{"formula": "reaction of adsorbed Al(CH3)3I with adsorbed Cu to form adsorbed Al(CH3)2I and adsorbed Cu(CH3) on the Al-terminated (001) surface of θ-phase CuAl2", "xc": "rev-vdW-DF2", "remark": "this method puts whole depositions too far uphill; the surface itself rearranges", "reaction energy (each species adsorbed separately) [eV]": -0.38}
{"formula": "bare TiN(100)", "case": "reaction Hf(NEtMe)4 → Hf(NEtMe)3* + NEtMe* (Hf(NEtMe)4 = tetrakis(ethylmethylamido)hafnium), 1.16 nm² cell", "xc": "r²SCAN+rVV10", "remark": "not checked against measurements", "reaction energy (from the separated reactants to the adsorbed products) [eV]": -2.39}